{"compound": "O interstitial near where Al2O3 meets the (0001) face of GaN", "system": "5.4 Å into the GaN from interface 2, the N face, (000-1), of GaN against Al2O3, bonded to 4 Ga at charge +2, bonded to 2 Ga + 1 N at charge 0", "method": "DFT-HSE06", "remark": "one site in one model; includes a wider rearrangement of the stack; the defect moves or rebonds away from this site; this method missed its lab check", "+1/0 CTL referenced to the VBM of amorphous Al2O3 [eV]": 3.15, "E_CBM(a-Al2O3) − ε(+1/0) [eV]": 2.28}
{"compound": "interstitial H near the Al2O3/GaAs(001) interface, the GaAs being As-terminated", "system": "As-terminated lower (001) surface of GaAs adjoining Al2O3 (interface 2), 1.0 Å into GaAs, attached to 1 As when the charge is +1 and 1 As when it is -1", "method": "DFT-HSE06", "remark": "one site in one model; a metastable level; this method missed its lab check", "0/-1 CTL referenced to the VBM of amorphous Al2O3 [eV]": 4.25, "E_CBM(a-Al2O3) − ε(0/-1) [eV]": 1.18}